Computed values

CaSn2Te4 in Cmcm by DFT-HSE06 → computed band gap 0.00 eV
Ba$_{3}$Ga$_{3}$Si in Imm2 by DFT-r2SCAN → ħω_p 1.60 eV, rms electron group velocity at E$_{F}$ 2.56 ×10⁵ m/s, λ × ρ$_{0}$ 53.7 ×10⁻¹⁶ Ω m², minimum plasma frequency 0.91 eV, ħω_p (max) 1.89 eV, resistivity–mean free path product along the best axis 37.1 ×10⁻¹⁶ Ω m²
ordered Rb$_{0.5}$K$_{0.5}$Cl$_{3}$ in P2/m by r2SCAN+rVV10 → m$_{e}$* (DOS) 4.8 m_0, effective density of states for electrons at T = 300 K 2.6e+20 cm⁻³, energy separation between the two lowest conduction bands 0.09 eV, effective hole mass 4.1 m_0, density of states effective mass of holes 8.3 m_0, valence band effective density of states N$_{v}$ at 300 K 6e+20 cm⁻³
monoclinic CeS₂Cl₂ in C2/m by r2SCAN+rVV10 → Ce 5d orbital occupancy per atom 2.0, Ce 4f orbital occupancy per atom 1.0, normalized first moment of the occupied Ce 4f projected density of states about the VBM -1.22 eV, S 3p orbital occupancy per atom 4.1, normalized first moment of the occupied S 3p projected density of states about the VBM -2.79 eV, Cl 3p orbital occupancy per atom 5.3
CuHfNaS$_{2}$Se in Cmcm by r2SCAN shifted to the HSE06 gap → computed onset energy in excess of the band gap E$_{g}$ 0.05 eV, direct absorption edge (α = 10 μm⁻¹) 2.83 eV, direct contribution to the absorption coefficient at 589 nm 2.0 per μm, limiting efficiency of a 0.5-micrometre-thick solar cell based on the direct absorption spectrum 26.7 %
SrCuSi4O10 in P4/ncc by DFT-r2SCAN → C11 206 GPa, C12 97.1 GPa, C13 63.7 GPa, C33 113 GPa, C44 25.3 GPa, C66 59.1 GPa
Cs2NaCuF6 in Fm-3m by DFT-r2SCAN → EFG tensor eigenvalue V$_{zz}$ for Cs 0.00 ×10²¹ V/m², EFG tensor eigenvalue V$_{zz}$ for Na 0.00 ×10²¹ V/m², EFG tensor eigenvalue V$_{zz}$ for Cu -0.008 ×10²¹ V/m², electric field gradient asymmetry η at the copper nucleus 0.00, magnitude of the Cu quadrupole coupling constant 0.043 MHz, highest nuclear quadrupole resonance frequency of copper 0.021 MHz
LaCu4GeP2 in P4/nmm by DFT-r2SCAN → atomic volume 15.8 Å3/atom
As$_{2}$Cu$_{3}$FrK$_{2}$ in R-3m by r2SCAN+rVV10 → m$_{h}$ (∥ ab) 0.86 m_0, hole mass parallel to the c-axis 1.4 m_0
Pt2AgZn3 in P4/mmm by DFT-r2SCAN → E$_{form}$ -0.43 eV atom⁻¹
Ni$_{9}$YZn$_{2}$ in R-3m by DFT-r2SCAN → minimum Ni–Ni interatomic distance 2.32 Å, shortest Ni–Zn distance 2.71 Å, shortest Y–Ni distance 2.75 Å
Mg5Au3 in I4/mcm by DFT-r2SCAN → CIELAB lightness 93, a* (CIELAB colour) 0.00, CIELAB b* (+ yellow, − blue) 2, C* value in CIELAB color space 2
PaCl5 in C2/c by r2SCAN+rVV10 → C46 1.2 GPa
CoKMnS$_{3}$ in P2$_{1}$/m by DFT-r2SCAN → K 3p orbital occupancy per atom 6.0, normalized first moment of the occupied K 3p projected density of states about the VBM -14.35 eV, Co 3d orbital occupancy per atom 7.5, normalized first moment of the occupied Co 3d projected density of states about the VBM -2.61 eV, Mn 3d orbital occupancy per atom 5.3, normalized first moment of the occupied Mn 3d projected density of states about the VBM -3.49 eV
AuBaGe$_{2}$Zn in I-4m2 by DFT-r2SCAN → volume-normalized absorption cross section of a small nanosphere in water (400–700 nm) 13 μm²/μm³, volume-normalized absorption cross section of a small nanosphere in water (700–1350 nm) 8.3 μm²/μm³
BiCrF$_{5}$ in C2/c by r2SCAN+U → net magnetic moment μ 0.00 μB/atom
InY in Cmcm by DFT-r2SCAN → spectral width of the hyperbolic regime 0.00 eV, average interband dielectric loss factor ε″ over the 800–2500 nm band 23
AlMoO3 in P21/m by r2SCAN+U → conduction-band effective mass 0.87 m_0
MgPtSr in P-62m by DFT-r2SCAN → imaginary part of the interband dielectric function at 0.5 eV 24, imaginary part of the interband dielectric function at 0.75 eV 45, imaginary part of the interband dielectric function at 1 eV 32, imaginary part of the interband dielectric function at 1.25 eV 28, imaginary part of the interband dielectric function at 1.5 eV 29, imaginary part of the interband dielectric function at 2 eV 14
AuF$_{6}$Mn in C2/c by r2SCAN+U → C44 15.7 GPa, C55 36.9 GPa, C66 7.5 GPa, C15 14.9 GPa, C25 -10.4 GPa, C35 18.5 GPa
Pt$_{2}$RhZn in Cmmm by DFT-r2SCAN → reflectivity for light of wavelength 450 nm 62 %, reflectivity for light of wavelength 550 nm 70 %, reflectivity for light of wavelength 633 nm 73 %, reflectivity for light of wavelength 650 nm 74 %
TiNb3Sn2B2 in P3m1 by DFT-r2SCAN → titanium 3d density of states at the Fermi energy per eV per titanium atom 0.81, niobium 4d density of states at the Fermi energy per eV per niobium atom 0.76, tin 5s density of states at the Fermi energy per eV per tin atom 0.016, tin 5p density of states at the Fermi energy per eV per tin atom 0.22, boron 2p density of states at the Fermi energy per eV per boron atom 0.075
Te$_{4}$Tl$_{3}$U in P2/c by r2SCAN+rVV10 → average Bader volume per Tl atom 32.2 Å3, average Bader volume per U atom 22.7 Å3, average Bader volume per Te atom 42.0 Å3
As$_{3}$LaO$_{9}$ in Cmcm by DFT-r2SCAN → average Bader volume per La atom 19.0 Å3, average Bader volume per As atom 5.9 Å3, average Bader volume per O atom 11.9 Å3